DFT results

HISS predicts that interstitial O near the interface of amorphous HfO2 on amorphous Al2O3 (3.2 Å into the amorphous HfO2 from interface 2, bonded to 1 Al + 1 Hf + 1 O at charge +2, bonded to 1 Al + 2 Hf at charge -2) (remark: one site in one model; its depth differs with its charge; the same calculation in HSE06 missed its lab check) has a defect level (0/-2) above E<sub>V</sub> of a-HfO<sub>2</sub> of 2.38 eV.